Within SCAN+rVV10, C₁₀H₁₀Cl₂HgN₆O₂ (P1̄, #2) (remark: doubtful) is found to have a harmonic average of the effective mass of holes over crystal directions of 1.917 m_e.
O1-NiO₂ (+0.8% [11̄00] uniaxial strain) was studied in HSE06+D3 (remark: doubtful), where its harmonic average of the effective mass of holes over crystal directions equals 1.857 m_e.
6H-SiC (P63mc) (+1.8% shear strain between [11-20] and [1-100]) was studied in GLLB-SC, where its harmonic average of the effective mass of holes over crystal directions equals 0.717 m_e. In the lab, unstrained SiC (6H, P63mc) shows a hole mass of 1 m_e (single overall value).
Hf₂Zr₂S₇Se (P3m1, #156) (+1% [0001] uniaxial strain) was studied in r2SCAN+D3(BJ), where its harmonic average of the effective mass of holes over crystal directions equals 0.333 m_e, its strain energy equals 0.171 meV/atom and its uniaxial normal stress (compression negative) equals 0.344 GPa.